rhombohedral LiSr3NbO6 (R-3c), platinum at the lithium position, 1 in 4 | LDA | calculated gap between filled and empty levels: 0.521 eV
tetragonal In4GaAs5 (I-4m2), neutral gallium-on-indium antisite (site 1 of 2), 30-atom cell | r²SCAN+D3(BJ) | calculated gap between filled and empty levels: 0.182 eV
2H-WTe2, selenium at the tungsten position, 25% Se | HSE06 | calculated gap between filled and empty levels: 0.000 eV
orthorhombic Cd3Hg2S4Te (Imm2), neutral tellurium-on-mercury antisite (next to 4 S), 30-atom cell | LDA (remark: doubtful: the moment doesn't fit the electron count, so bands are partly filled on this k-mesh) | calculated gap between filled and empty levels: 0.000 eV